DFT results

near-interface Si dangling bond with three O neighbours in SiO$_2$/Si(001) (model 2), 2.6 Å into the amorphous SiO2 from interface 1, total charge 0, reaction: Si• + HCl → Si-Cl + H by DFT (r2SCAN) (remark: one path at one site in one model; not checked against measurements) => reaction energy from separated reactants to separated products -0.02 eV
near-interface trivalent germanium (two Ge back bonds, one O back bond), HfO$_2$ on Ge(001), 0.4 Å into the Ge from interface 2, the lower (001) face of Ge against HfO2, total charge 0, reaction: Ge• + H2 → Ge-H + H by HISS (remark: one path at one site in one model; not checked against measurements) => reaction energy from separated reactants to separated products 1.36 eV